[r²SCAN+rVV10] Sr4Te3Se in P2/c, at 600 K: frequency below which heat is carried in 100 nm grains (50%) = 53 cm-1, frequency below which heat is carried in 100 nm grains (90%) = 93 cm-1
[r²SCAN and HSE06] Gd₂O₆W in P2₁2₁2₁: static dielectric constant = 19.0
[HSE06 hybrid DFT] AlO₄SiTl in Pnma: electronic permittivity = 3.02, refractive index = 1.74, birefringence = 0.031, reflectance below the gap = 0.073, electronic polarisability = 10.1 Å³ per formula unit [measured: AlO4SiTl (phase not stated): refractive index = 1.755 (at 589 nm, least principal value)]
[r2SCAN meta-GGA] Mo₂SSe₃ in P3m1 (remark: signs depend on the cell's orientation): second-harmonic coefficient (d33) = -24.7 pm/V, second-harmonic coefficient (d22) = -5.17 pm/V, second-harmonic coefficient (d31) = -1.34 pm/V
[r2SCAN meta-GGA] Co₃NiSi₈ in Pm3̄m, at 600 K: cubic forces at classical thermal displacements percent of harmonic = 22, four phonon percent of heat carrying phonons scattering = 9, tunnelling percent of conductivity = 5
[r2SCAN meta-GGA] YbPtIn2 in Cmcm: volume = 22.3 Å³/atom
[r2SCAN meta-GGA] N₈Si₆Sr in Imm2: highest mode slope = 2.8 cm-1/GPa, highest mode Gruneisen parameter = 0.40, least Gruneisen parameter of modes from 50 cm-1 = -0.12, bulk modulus = 161 GPa
[r²SCAN with spin–orbit coupling] Ba2YNbO6 in Fm-3m, electrons: Seebeck coefficient at 600 K (doping 1e+18 per cm³) = -739 μV/K, Seebeck coefficient at 600 K (doping 1e+19 per cm³) = -541 μV/K, Seebeck coefficient at 600 K (doping 1e+20 per cm³) = -343 μV/K, Seebeck coefficient at 600 K (doping 1e+21 per cm³) = -148 μV/K